Calculated properties

| formula | symmetry | case | functional | remark | result |
|---|---|---|---|---|---|
| reaction MoCp(CO)2(NO)(g) + 11/16 CH3CH2OH(g) → Mo(s) + 7/8 CpH(g) + 1/8 CH2CHCCH(g) + 11/16 CH3CHO(g) + 3/2 CO2(g) + 5/8 HCN(g) + 3/16 N2(g) | - | - | r2SCAN+rVV10//rev-vdW-DF2 | this method missed its lab check, putting depositions too far uphill | electronic reaction energy ΔE$_r$ 0.24 eV; Gibbs free energy of reaction at 200 °C and 1 bar partial pressure of each gas -1.46 eV; Gibbs free energy of reaction at 300 °C and 1 bar partial pressure of each gas -1.78 eV; Gibbs free energy of reaction at 400 °C and 1 bar partial pressure of each gas -2.10 eV |
| rock salt GaN with P on 4.17% of the anion sites | - | supercell of Ga$_{48}$P$_2$N$_{46}$, σ$_{ij}$ = 0 for all components | r2SCAN+rVV10 | the same calculation in HSE06 missed its lab check | theoretical bandgap (counting any defect levels) 1.77 eV |
| MoP | P$\bar{6}$m2 | Cl at a vacancy trap on the P sublattice, Cl neighboring 6 Mo and 2 P, vacancy creation included, reference states: Cl$_2$(g) for added Cl, elemental phosphorus for removed P | RPBE on rescaled r2SCAN geometries | not checked against measurements | dissolution energy neglecting zero-point vibrations 3.45 eV; E$_{sol}$ incl. r2SCAN ZPE 3.48 eV |
| GaAlAs$_2$:C (P-4m2, 6.25% of As sites, [C] = 1.4×10²¹ cm⁻³) | - | long-range-ordered alloy, regularly spaced neutral dopants, constrained to the pristine r2SCAN cell, no SO coupling | TASK on r2SCAN geometries | not checked against measurements | band velocity at E$_F$ normalised to the undoped value after correction for band folding by the dopant array 0.97; Bloch spectral weight of the unfolded band at the Fermi level E$_F$ 91 %; proportion of the band's wavefunction weight on C sites at E = E$_F$ 2.1 %; fraction of the band on the replaced host atom prior to doping, at the Fermi surface 4.9 % |
| a-Ga-Zn-O (cation ratio Ga:Zn = 5:1) | - | O atom (bonded to 2 Ga and 1 Zn; 2.58 Å from the defect) at interstitial H (charge +1; as a hydroxyl; nearest metals Ga at 2.3 Å, Ga at 2.4 Å, Ga at 2.7 Å, Ga at 2.9 Å and Ga at 3.0 Å) | LAK on r2SCAN geometries | such values missed their lab check; a learned potential made the glass; the sign means little, as η is near 1 | electric quadrupole coupling constant C_Q of the O-17 nucleus 4.95 MHz |
| HfZrO$_4$ | Pc | lanthanum dopant on a hafnium site neighboring a hydrogen interstitial defect, polar orthorhombic phase, Hf and Zr in alternate (001) planes, charge -1, spin 1/2, about C1 symmetry, nucleus: Zr with 7 O at 2.03 to 2.30 Å, 3.53 Å from the atom with the most spin | PBEsol on HSE06 geometries | not checked against measurements; this charge is never the stable one; the sign means little, as η is near 1 | C$_Q$(⁹¹Zr) 21.6 MHz |
| alpha-Al$_2$O$_3$ | R$\bar{3}$c | calcium dopant on an aluminum site neighboring a magnesium dopant on an aluminum site, charge -1, spin 1/2, about C1 symmetry, nucleus: Al with 6 O at 1.85 to 1.98 Å, 2.8 Å from the atom with the most spin | HSE06 | - | ²⁷Al C$_Q$ -2.08 MHz; asymmetry of the EFG tensor 0.85; atomic spin population (Voronoi partitioning) -0.004 electrons; s-orbital spin population in the atom's PAW sphere -0.001 electrons; p contribution to the site's PAW-sphere spin magnetisation -0.002 electrons; d-orbital spin population in the atom's PAW sphere -0.001 electrons |
| rutile GeO$_2$ | - | fluorine dopant on an oxygen site neighboring a nitrogen dopant on an oxygen site, charge 0, C2v symmetry, local vibrational mode: the 2nd highest of 2 | r2SCAN | its lab check passed, but had no case like this; may lie within the host's longitudinal optical band | vibrational frequency in the harmonic approximation 899 cm-1; harmonic wavenumber after ¹⁴N → ¹⁵N isotopic substitution at the defect N atom 876 cm-1 |
| a-Ga-Zn-O (cation ratio Ga:Zn = 1:2) | - | Zn atom (bonded to 3 O; 3.89 Å from the defect) at interstitial H (charge +1; as a hydroxyl; nearest metals Zn at 2.3 Å, Zn at 2.4 Å, Ga at 2.6 Å, Zn at 2.7 Å and Zn at 3.1 Å) | r2SCAN | not checked against measurements; a learned potential made the glass; includes a lasting rearrangement of the glass; without the cell's charged background, about 0.2 eV higher per unit of positive charge; with the core hole its sign may differ | Zn 1s XPS binding energy shift (initial-state approximation) referenced to the mean of all Zn sites in the defect-free film 0.51 eV; change in the atom's initial-state Zn 1s binding energy on introducing the defect 0.00 eV |
| clean (110) surface of tungsten | - | band of the bend of CH bonded to two C and Ru (the 6th highest in wavenumber of 6 such; 3 modes per cell) at the reacting site after the step RuCp2 → Ru(C5H5)* + C5H5*, 1.1 nm² supercell | PBEsol | such values missed their lab check in r2SCAN+rVV10; the product may have lower forms | intensity-weighted centroid of the harmonic frequencies 758 cm-1 |
| second intermediate in the aqueous cleavage of the Si-O bond of Si(OH)3-OAs(OH)2 (a cluster model of arsenic-doped oxide) by HF2⁻ with NH4⁺ | - | 3 further explicit waters, etchant at 1 mol/L, its parts already together, associative path; at this point: adduct | ωB97M-V/SMD//B3LYP-D4 | - | Wiberg bond index of the Si–O bond to the leaving group 0.43; intrinsic atomic orbital partial charge on the central silicon atom 1.91 e; q$_{IAO}$(leaving O) -0.79 e; Wiberg bond index of the newly formed Si–F bond 0.51 |
| Hf$_{0.5}$Zr$_{0.5}$O$_2$ (orthorhombic, (100) orientation) on SiO$_2$ (amorphous) | - | Hf atom (bonded to 1 H at 1.90 Å and 7 O at 2.02 to 2.54 Å; bonded to the added H; 0.8 Å into the orthorhombic Hf0.5Zr0.5O2 from the interface) at an O vacancy with added 2 H (charge 0; 0.9 Å into the orthorhombic Hf0.5Zr0.5O2 from the interface) in a stack | r2SCAN ΔSCF on HSE06 geometries | atoms' shifts narrowly missed their lab check; one small model of the interface; the alloy is an ordered stand-in; the frozen core made Hf's shifts 21% too large in test molecules | Hf 4f CLS referenced to the mean line inside the orthorhombic Hf$_{0.5}$Zr$_{0.5}$O$_2$ without the defect 0.30 eV |
| dissociation of adsorbed MoF$_5$ into adsorbed MoF$_4$ and F on Mo/Si-terminated tetragonal MoSi$_2$(110) | - | - | harmonic transition-state theory on optB88-vdW//rev-vdW-DF2 | the same calculation in rev-vdW-DF2 missed its lab check on barriers; it probably has a faster way to split | log10 of the forward rate coefficient in s⁻¹ at 200 °C 9.0; log10 of the forward rate coefficient in s⁻¹ at 300 °C 9.8; log10 of the forward rate coefficient in s⁻¹ at 400 °C 10.3; base-10 logarithm of the per-site reverse rate constant in s⁻¹ at 300 °C and unit coverages 3.5; reactive sticking coefficient at 300 °C (log10) 0.0 |
| ZrSi$_2$ | Cmcm | vacancy-assisted ruthenium migration, substitutional on the Zr site, bound to V_Zr, lattice parameters c < a < b | r2SCAN | - | Bader charge of Ru in the lowest-energy configuration -1.92 e; m_Ru, lowest-energy state 0 μ_B; relaxation volume in the lowest-energy state -2.7 Å3; minimum Ru-Si distance in the ground state 2.27 Å |
| ClF3 adsorbed on chlorinated monoclinic HfO2(-111), with 2.3 terminal Cl and 6.9 bridging Cl per nm² | - | coverage 0.76 per nm², intact | r2SCAN+rVV10 | partly dissociated, with a bond stretched by over 18%; at best metastable, as a reacted form is lower in r2SCAN+rVV10 | surface preparation energy (distortion to the adsorption geometry) 1.07 eV; molecular deformation energy on adsorption 0.88 eV; interaction energy (E$_{int}$) of the distorted fragments, adsorbate and surface -2.66 eV; nonlocal vdW term of the adsorption energy -0.27 eV; ΔZPE_ads 0.03 eV; highest harmonic wavenumber of the adsorbate 686 cm-1 |
| isolated Ti(ads) at step B (triangular microfacet) of Ir(111) | - | - | r2SCAN+rVV10 | this method missed its lab check on barriers | E$_a$ for hopping along the step foot 0.399 eV |
| the aqueous cleavage of the Si-N bond of SiF3-N(SiH3)2 (a cluster model of silicon nitride) by acid hydrolysis with H3O⁺ | - | 4 further explicit waters, etchant at 1 mol/L, associative path | r2SCAN-D4/SMD//B3LYP-D4 | this method missed its lab check; probably too high, as the hydronium must stay beside the bond | G(reactant complex) − G(separated reactants) at 25 °C 30.0 kJ mol⁻¹; G(TS1) − G(separated reactants) for Si–O formation at 25 °C 45.2 kJ mol⁻¹; ΔG of the first intermediate (adduct) vs. separated reactants at 25 °C 32.6 kJ mol⁻¹; Gibbs free energy of TS2 (2 H transfers) relative to the separated reactants at 25 °C 41.3 kJ mol⁻¹; ΔG of the second intermediate vs. separated reactants (adduct, 25 °C) 21.8 kJ mol⁻¹; ΔG(TS3, Si–N cleavage) vs. separated reactants at 25 °C 25.5 kJ mol⁻¹ |
| grain boundary diffusion of O in bcc Ta along the Σ5(310)[001] symmetric tilt boundary | - | - | r2SCAN | this method missed its lab check | Arrhenius activation energy for diffusion along [001], including any point-defect formation term 1.26 eV; Arrhenius activation energy for diffusion along [1$\bar{3}$0], including any point-defect formation term 1.26 eV; activation energy in the easiest direction minus the bulk value 0.19 eV; lowest grain-boundary diffusion activation energy relative to bulk, including the segregation energy -0.25 eV |
| Ge$_4$SeS$_3$ | P$\bar{1}$ | bromine dopant on a sulfur site, chemically ordered alloy, 2i site, 3 Ge neighbors, mean bond length 2.44 Å | DD-RSH-CAM | this method missed its lab check | transition level ε(+/-) measured from the VBM 1.42 eV; transition level ε(+/-) measured down from the CBM 0.15 eV |
| InGaZnO$_4$ | P2/m | aluminum dopant on a gallium site neighboring interstitial oxygen, cation-ordered structure, total magnetic moment 1 μB for q = -1 and 0 μB for q = -2, metastable configuration at q = -2 | DD-r2SCAN | one charge is never the lowest (negative U); the pair isn't bound at some charges; such values missed their lab check | relaxation energy in charge state -1, from the equilibrium geometry of charge state -2 1.44 eV; relaxation energy in charge state -2, from the equilibrium geometry of charge state -1 2.00 eV |
| NbP | I4$_1$md | free-standing (100) nanofilm (thickness 0.67 nm), 4-atomic-layer slab, ordered O adsorption on the top side at a coverage of 2.6 × 10¹⁴ atoms/cm² | r2SCAN | this method missed its lab check on elements' work functions; magnetic here, unlike the bulk, perhaps spuriously | electron work function W, mean of the top and bottom sides 4.81 eV |
| gas-phase abstraction pathway from RhCl(CO)$_2$ + GeH$_3$ to Rh(CO)$_2$ + GeH$_3$Cl | - | - | CCSD(T)//ωB97X-D3(BJ) | the same calculation in ωB97M-V missed its lab check on transition metals' reaction enthalpies | 298 K reaction enthalpy -30.3 kJ mol⁻¹ |
| sodium segregated at the Cu(111)∥Ru(0001) coincidence interface | - | Γ = 1/0.72 atoms/nm², 13:12 interface supercell, twisted by 16.1°, Ru lattice strained -2.7% and -2.7% | PBEsol | the same calculation in r2SCAN missed its lab check; an idealized interface, with no sites tried inside the Ru; the conductor would break within itself first | Δ(2γ_int) per solute atom in the Rice-Wang model, solute on the Ru fracture surface (negative = embrittling) -2.74 eV |
| a-Ga-Zn-O (cation ratio Ga:Zn = 1:5) | - | O atom (bonded to 1 Ga and 3 Zn at 1.85 to 2.04 Å), pristine, quenched model 5 | HSE06 on r2SCAN geometries | such values missed their lab check; a learned potential made the glass | electric quadrupole coupling constant C_Q of the O-17 nucleus -2.49 MHz |
| (0001) face of bare ruthenium | - | ordered monolayer of the phosphonic acid C6H6F9O3P (R-PO(OH)2 → RPO3H* + ½ H2, R = 1H,1H,2H,2H-perfluorohexyl), 1-molecule cell, 2.65 molecules/nm² | optB88-vdW on rev-vdW-DF2 geometries | not checked against measurements; noisy by about 0.05 eV | surface work function prior to functionalisation 5.33 eV |
| Mo$_3$Al | Pm$\bar{3}$n | argon interstitial migration | PBEsol on rescaled r2SCAN geometries | not checked against measurements | E$_m$ (3D diffusion, without ZPE) 0.43 eV; activation energy for three-dimensional migration including r2SCAN zero-point energy 0.43 eV |
| freestanding (100)-oriented antipolar Pbca ZrO$_2$ thin film with a thickness of 6 cation layers | - | indices for (a, b, c) = (10.1, 5.3, 5.1) Å, substitutional NH on O sites, 2 per 27 Å² on each side | HSE06 on r2SCAN+rVV10 geometries | not checked against measurements; the bare film is only metastable | ΔE$_{rxn}$ of the bare slab with NH$_3$, evolving H$_2$O, per O exchanged for NH (negative if exothermic) 0.841 eV |
| Si | - | nitrogen at a substitutional site neighboring an oxygen interstitial defect, spin magnetic moments of 0 and 1 μB in charge states +1 and 0, respectively | HISS | one vibration describes it poorly; such values missed their lab check | Huang–Rhys factor for lattice relaxation after the charge-state change 0 → +1, evaluated in charge state +1 8.1; effective phonon energy at charge +1, +1/0 configuration coordinate 32 meV; Huang–Rhys factor for lattice relaxation after the charge-state change +1 → 0, evaluated in charge state 0 36; effective phonon energy at charge 0, +1/0 configuration coordinate 23 meV |
| interstitial O near the interface of amorphous HfO2 on amorphous SiO2 | - | 5.0 Å into the amorphous SiO2 from interface 1, bonded to 1 O + 1 Si at charge 0, bonded to 2 Si at charge -2 | HISS | one site in one model; shallow levels aren't counted | stable defect charge at E$_F$ − E$_V$ = 0, with E$_V$ that of a-HfO$_2$ 0.00 e; stable charge state with the Fermi level at the conduction band minimum of a-HfO$_2$ -2 e |
| amorphous In-Ga oxide (In:Ga = 1:2) | - | In atom (bonded to 6 O at 2.07 to 2.50 Å), defect-free, quenched sample 3 | HSE06 on r2SCAN geometries | such values missed their lab check, which had only other elements; a learned potential made the glass | nuclear quadrupole interaction constant C_Q(¹¹⁵In) -274 MHz |
| SiC | P63mc | cleavage on the (10-10) plane, 6H polytype, a cut that shares one atomic plane's atoms between the two sides, with Si and C outermost on both sides | r2SCAN | - | longitudinal modulus along the plane normal 525 GPa |
| 2H-WS$_2$ | P6$_3$/mmc | chlorine dopant on a sulfur site neighboring a molybdenum dopant on a tungsten site, 2H polytype, experimental lattice constants, charge state +1 | r2SCAN | such values missed their lab check, which had only other elements | ΔE$_B$(S 2p) relative to the perfect crystal (initial state, mean of 4 atoms 4.1 Å from the defect centre) 0.47 eV; ΔE$_B$(S 2p) relative to the perfect crystal (initial state, mean of 2 atoms 4.6 Å from the defect centre) 0.49 eV |